DFT results

crystal; case; theory; site-averaged oxygen 1s XPS binding energy calculated with a core hole [eV]; largest O 1s core-level shift between any two sites [eV]
hexagonal Pm2O3; element: O; r2SCAN, with a core hole; 527.39; 0.25